DFT results

* Ca₄BiS₂I [I4/mmm]: GGA-PBEsol Γ-point frequency of the computational cell's topmost phonon branch 233.7 cm-1
* Cu2CdSnTe3S [Cm]: PET-OMat-S (machine-learned potential) volume per atom 28.5 A^3/atom